{"compound": "ZrSi₂", "space_group": "Cmcm", "system": "interstitial O, in 1 bar H₂O + 1 bar H₂, provided no compound precipitates", "method": "RPBE on rescaled r2SCAN geometries", "remark": "not checked against measurements", "log₁₀ solubility of O (O/host atomic ratio) at 100 °C": -20.0, "log₁₀ solubility of O (O/host atomic ratio) at 400 °C": -12.1, "log₁₀ solubility of O (O/host atomic ratio) at 800 °C": -8.3}